compound; space group; case; theory; remark; result
wurtzite GaN; P63mc; Be on Ga's site next to a vacancy of N, charge +1, spin 1/2, about C3v symmetry, nucleus: Ga with 4 N at 1.94 to 1.95 Å, 3.22 Å from the atom with the most spin; DD-PBE0 on HSE06 geometries; this charge is never the stable one; "⁶⁹Ga quadrupolar coupling constant CQ -3.74 MHz; net unpaired spin inside the atomic Voronoi polyhedron 0.004 electrons"
CH₂OH(a) → CH₂(a) + OH(a) on the iridium (100) surface; -; -; RPBE//rev-vdW-DF2; not checked against measurements; ΔE_rxn (species adsorbed separately) -0.53 eV
MgO (magnesium monoxide); Fm3̄m, cubic; pair made of O-site N and Mg-site Li (N_{O}–Li_{Mg}), lowest-energy configuration for each charge state; HSE06; not checked against measurements; (3+/0) thermodynamic transition level above the valence band edge 1.25 eV
SrTiO₃ (perovskite, 8 f.u. cell, 6 Ca in place of Sr, 6 Hf in place of Ti); -; SG P1, 1 SQS cell, unstressed, pc axes a ≤ b ≤ c; r2SCAN+rVV10; "not checked against measurements; the perovskite cell's tilts and polarity may come from its cation order; omits the quantum motion that keeps real SrTiO3 non-polar; includes local shifts around the defects"; "mean Ti polar displacement along the a axis 0.041 Å; b component of the average Ti polar displacement 0.035 Å; avg. Ti polar shift ∥ c 0.124 Å"
3C-SiC (F-43m) with Tl on 1.56% of the C sites (7.6×10²⁰ cm⁻³); -; periodic array of neutral dopants, at the undoped r2SCAN lattice, no spin-orbit coupling; r2SCAN; "not checked against measurements; its carriers are neither clearly free nor bound"; "doping-induced shift of the lowest majority-spin CBM sublevel -0.211 eV; majority-spin spectral weight of the lowest CBM sublevel 31 %; doping-induced conduction band edge shift ΔEc for the second split level from the bottom (majority spin) 0.093 eV; majority-spin spectral weight of the second-lowest level of the split bottom of the conduction band 65 %"
alpha-quartz silicon(IV) oxide; P3₂21, trigonal; pair made of a H interstitial and Si-site Sn (Hᵢ–Sn_{Si}), lowest-energy configuration for each charge state; r2SCAN; not checked against measurements; "charge-state +1 relaxation volume, Fermi level pinned to the valence band edge 10.2 Å³; relaxation volume at charge +1, Fermi level at the bottom of the conduction band 25.1 Å³; linear strain dependence of the formation energy under in-plane biaxial tension on (001), defect charge +1, Fermi level pinned at the valence band edge -42 meV/%; strain derivative of the defect formation energy for uniaxial stress along [100] (tensile strain positive), charge state +1, EF at the VBM, minimum over defect orientations -47 meV/%; upper limit over orientations of the formation energy vs. tensile strain slope, uniaxial stress along [100], charge +1, Fermi energy at the valence band edge 24 meV/%"
amorphous In-Zn oxide (In:Zn = 5:1); -; "O atom (bonded to 2 In and 1 Zn; to 3 In and 1 Zn without the defect; 3.68 Å from the defect) at interstitial H (charge +1; as a hydroxyl; nearest metals Zn at 2.5 Å, Zn at 2.5 Å, In at 2.7 Å, In at 2.7 Å and In at 2.8 Å)"; HSE06 on r2SCAN geometries; "such values missed their lab check; a learned potential made the glass"; C_Q(¹⁷O) -2.75 MHz
cubic zinc telluride; -; vacancy on Te's site, 1E20 defects/cc, defect charge +2, free-carrier scattering off; PBEsol (partly with r2SCAN force constants) + T-matrix and Boltzmann transport; "the same calculation in r2SCAN missed its lab check on dopants that give free carriers; the defect's scattering is probably a little low; a lower structure may have been missed; this charge state may not be the stable one"; "κph at T = 200 K 8.38 W m⁻¹ K⁻¹; κph at T = 400 K 5.48 W m⁻¹ K⁻¹; κph at T = 600 K 4.11 W m⁻¹ K⁻¹"
monoclinic hafnium dioxide; -; pair made of Hf-site Zr and O-site C (Zr_{Hf}–C_{O}), charge -1, spin 1/2, on the O site with 4 Hf at a mean 2.20 Å, about C1 symmetry, nucleus: Zr with 6 O at 2.06 to 2.30 Å and 1 C at 2.18 Å, part of the defect, 2.18 Å from the atom with the most spin; DD-PBE0 on HSE06 geometries; "this charge is never the stable one; the isotropic part is numerically unsure by about 3 MHz; the isotropic part lacks core polarization"; ⁹¹Zr isotropic hyperfine coupling constant -42.5 MHz
iodine transfer from adsorbed SiBr₂I to the Si-terminated HfSi(210) surface (b < c < a setting) to form adsorbed SiBr₂; -; -; harmonic transition-state theory on RPBE//rev-vdW-DF2; -; "decadic logarithm of the forward rate coefficient in s⁻¹ at 200 °C 12.0; decadic logarithm of the forward rate coefficient in s⁻¹ at 300 °C 12.1; decadic logarithm of the forward rate coefficient in s⁻¹ at 400 °C 12.2; log10(k_rev/s⁻¹) at 300 °C, per site at unit coverages 9.6"
short-circuited TiC(111)/Pca2_1-Hf₀.₅Zr₀.₅O₂(001)/TiC(111) heterostructure with each electrode terminated by its Ti plane; -; 8 cation layers, ordered alloy, rock-salt TiC strained to match the film, abrupt interfaces, single domain, polarization referenced to cubic fluorite; RPBE on r2SCAN+rVV10 geometries; "the same calculation in HSE06 missed its lab check; the film became distorted at an interface"; "electron SBH at the interface on the tail side of the polarization vector 0.73 eV; electron barrier Φe at the interface with positive bound polarization charge 0.29 eV"
InN (indium mononitride); P6₃mc, hexagonal; wurtzite phase, under pure shear stress on the (101̄0) plane in the [1̄21̄0] direction; r2SCAN; -; "τ_true(γ = 1.4%) 0.79 GPa; τ_true(γ = 3.5%) 1.97 GPa; τ_true(γ = 7%) 3.84 GPa; τ_true(γ = 10.5%) 5.55 GPa; τ_true(γ = 14%) 7.00 GPa; τ_true(γ = 17.5%) 8.14 GPa"
the reaction SiCl2I2* → SiCl2I* + I* on Si-terminated Mo5Si3(110); -; -; RPBE//rev-vdW-DF2; DFT didn't follow the whole path; transition-state level on the energy profile, with the gas-phase reactant as zero 0.58 eV
aqueous reaction [Mn(H₂O)₆]2+ + C₁₀H₁₂N₂O₈4- ⇄ [Mn(C₁₀H₁₂N₂O₈)(H₂O)]2- + 5 H₂O; -; ligand, in any protonation state: ethylenediaminetetraacetate; ωB97M-V/SMD//B3LYP-D4 with 12 explicit outer waters; "this method missed its lab check; the method's mean absolute error on like measurements is 2.5 log units"; "binding constant expressed as log10 K at 25 °C 29.8; standard-state reaction Gibbs free energy (25 °C) -170.3 kJ mol⁻¹"
monoclinic zirconium oxide; -; pair made of Zr-site Hf and Zr-site Ga (Hf_{Zr}–Ga_{Zr}), charge 0, spin 1/2, about C1 symmetry, nucleus: O with 3 Zr at 2.05 to 2.21 Å, 2.72 Å from the atom with the most spin; DD-PBE0 on HSE06 geometries; a lower, rearranged state exists; "isotropic part of the ¹⁷O hyperfine tensor -10.0 MHz; anisotropic ¹⁷O hyperfine coupling constant b (A∥ = a + 2b) -9.21 MHz; net unpaired spin inside the atomic Voronoi polyhedron 0.052 electrons"
2H-molybdenum(IV) sulfide; P6₃/mmc, hexagonal; pair made of S-site Se and S-site O (Se_{S}–O_{S}), 2H polytype, at the measured lattice, charge 0, atom: O with 3 Mo at 2.06 to 2.07 Å, part of the defect; HSE06 ΔSCF on r2SCAN geometries; such values missed their lab check; O 1s BE shift referenced to the oxygen-on-sulfur defect with charge 0 0.01 eV